Niobium-vacancy-assisted migration of niobium-site vanadium in body-centered cubic Nb (path: the lowest for long-range travel) was studied in RPBE (remark: an unconfirmed saddle; the same calculation in PBEsol missed its lab check), where its lowest principal value of the saddle's elastic dipole less the ground state's orientation average (positive if it expands the crystal) equals -2.4 eV, its middle principal value of the saddle's elastic dipole less the ground state's orientation average (positive if it expands the crystal) equals 4.2 eV and its highest principal value of the saddle's elastic dipole less the ground state's orientation average (positive if it expands the crystal) equals 4.2 eV.
Within HSE06, cobalt hopping between interstitial positions in α-Al2O3 (path: the lowest for long-range travel along one line, charge +3) (remark: a change of spin could lower the barrier; the supercell may bias an open shell's anisotropy; not checked against measurements) is found to have a lowest principal value of the saddle's elastic dipole less the ground state's orientation average (positive if it expands the crystal) of 7.0 eV, a middle principal value of the saddle's elastic dipole less the ground state's orientation average (positive if it expands the crystal) of 10.0 eV and a highest principal value of the saddle's elastic dipole less the ground state's orientation average (positive if it expands the crystal) of 10.9 eV.
Chlorine hopping between interstitial positions in cubic BAs (path: the lowest for long-range travel, charge -1) was studied in PBEsol (remark: not checked against measurements), where its lowest principal value of the saddle's elastic dipole less the ground state's orientation average (positive if it expands the crystal) equals -11.9 eV, its middle principal value of the saddle's elastic dipole less the ground state's orientation average (positive if it expands the crystal) equals 4.5 eV and its highest principal value of the saddle's elastic dipole less the ground state's orientation average (positive if it expands the crystal) equals 4.9 eV.
Mg migration by the vacancy mechanism in wurtzite BeO [P63mc] (path: the lowest for long-range travel within one plane, on Be's site, paired with a vacancy of Be, charge -2) was studied in r2SCAN (remark: a rival form or path lies close; not checked against measurements), where its lowest principal value of the saddle's elastic dipole less the ground state's orientation average (positive if it expands the crystal) equals -6.2 eV, its middle principal value of the saddle's elastic dipole less the ground state's orientation average (positive if it expands the crystal) equals 1.2 eV and its highest principal value of the saddle's elastic dipole less the ground state's orientation average (positive if it expands the crystal) equals 5.5 eV.
Within r2SCAN, hafnium hopping between interstitial positions in sinoite (Si2N2O) (path: the lowest for long-range travel along one line, charge +2) (remark: the supercell may bias an open shell's anisotropy; not checked against measurements) is found to have a lowest principal value of the saddle's elastic dipole less the ground state's orientation average (positive if it expands the crystal) of -2.6 eV, a middle principal value of the saddle's elastic dipole less the ground state's orientation average (positive if it expands the crystal) of 4.0 eV and a highest principal value of the saddle's elastic dipole less the ground state's orientation average (positive if it expands the crystal) of 7.3 eV.
Manganese hopping between interstitial positions in zincblende ZnS [F-43m] (path: the lowest for long-range travel, charge +2) was studied in HSE06 (remark: not checked against measurements), where its lowest principal value of the saddle's elastic dipole less the ground state's orientation average (positive if it expands the crystal) equals -2.0 eV, its middle principal value of the saddle's elastic dipole less the ground state's orientation average (positive if it expands the crystal) equals 1.9 eV and its highest principal value of the saddle's elastic dipole less the ground state's orientation average (positive if it expands the crystal) equals 1.9 eV.
Gold hopping between interstitial positions in wurtzite ZnO [P63mc] (path: the lowest for long-range travel, charge +1) was studied in r2SCAN (remark: a rival form or path lies close; not checked against measurements), where its lowest principal value of the saddle's elastic dipole less the ground state's orientation average (positive if it expands the crystal) equals -2.5 eV, its middle principal value of the saddle's elastic dipole less the ground state's orientation average (positive if it expands the crystal) equals 0.0 eV and its highest principal value of the saddle's elastic dipole less the ground state's orientation average (positive if it expands the crystal) equals 2.0 eV.
Within PBEsol, palladium hopping between interstitial positions in alpha-quartz GeO2 (path: the lowest for long-range travel along one line, charge +2) (remark: a rival form or path lies close; not checked against measurements) is found to have a lowest principal value of the saddle's elastic dipole less the ground state's orientation average (positive if it expands the crystal) of 0.8 eV, a middle principal value of the saddle's elastic dipole less the ground state's orientation average (positive if it expands the crystal) of 1.3 eV and a highest principal value of the saddle's elastic dipole less the ground state's orientation average (positive if it expands the crystal) of 5.5 eV.
Zinc hopping between interstitial positions in MgO [Fm-3m] (path: the lowest for long-range travel, charge 0) was studied in PBEsol (remark: not checked against measurements), where its lowest principal value of the saddle's elastic dipole less the ground state's orientation average (positive if it expands the crystal) equals -4.9 eV, its middle principal value of the saddle's elastic dipole less the ground state's orientation average (positive if it expands the crystal) equals -0.3 eV and its highest principal value of the saddle's elastic dipole less the ground state's orientation average (positive if it expands the crystal) equals 14.1 eV.
Within HSE06, Mo migration by the interstitial mechanism in wurtzite GaN [P63mc] (path: the lowest for long-range travel within one plane, charge +2) (remark: a rival form or path lies close; the supercell may bias an open shell's anisotropy; a loosely converged saddle; not checked against measurements) is found to have a lowest principal value of the saddle's elastic dipole less the ground state's orientation average (positive if it expands the crystal) of 1.0 eV, a middle principal value of the saddle's elastic dipole less the ground state's orientation average (positive if it expands the crystal) of 3.7 eV and a highest principal value of the saddle's elastic dipole less the ground state's orientation average (positive if it expands the crystal) of 14.4 eV.